First-principles data

According to r²SCAN+U+rVV10, monoclinic K₂Mn₃Cl₈ in C2/m has an average vibrational frequency of the potassium atoms of 118 cm^-1, an average vibrational frequency of the manganese atoms of 148 cm^-1 and an average vibrational frequency of the chlorine atoms of 159 cm^-1. At the r²SCAN level, orthorhombic Ba₃AlF₉ in Pnma shows a 1D u_rms(Ba) at 298 K of 0.101 Å, a 1D u_rms(Al) at 298 K of 0.092 Å and a 1D u_rms(F) at 298 K of 0.137 Å. At the HSE06+SOC level, holes in trigonal CaMg₂SbAs in P3m1 shows a maximum PF/τ at room temperature of 4.6 ×10¹⁰ W/(m K² s), a maximum PF/τ at 600 K of 13 ×10¹⁰ W/(m K² s) and a maximum PF/τ at 900 K of 24 ×10¹⁰ W/(m K² s). At the r²SCAN level, orthorhombic SrMg₂WN₄ in Pmn2₁ shows a root-mean-square displacement of tungsten atoms along a at 298 K of 0.057 Å, a √⟨u_b²⟩ of W at 298 K of 0.064 Å, a u_rms,∥c(W, 298 K) of 0.062 Å, a root-mean-square displacement of nitrogen atoms along a at 298 K of 0.080 Å, a √⟨u_b²⟩ of N at 298 K of 0.088 Å and a u_rms,∥c(N, 298 K) of 0.085 Å.